According to r²SCAN on HSE06 geometries, a complex of Ga incorporated on the Al sublattice and O incorporated on the N sublattice in wurtzite aluminum nitride (P63mc) (charge 0, spin 1/2, about Cs symmetry, nucleus: N with 4 Al at 1.89 to 1.90 Å, 3.6 Å from the atom with the most spin, mean of 2 alike) (remark: this charge is never the stable one) has a quadrupolar coupling constant CQ for nitrogen-14 of 0.26 MHz and an atomic spin population (Voronoi partitioning) of 0.013 electrons.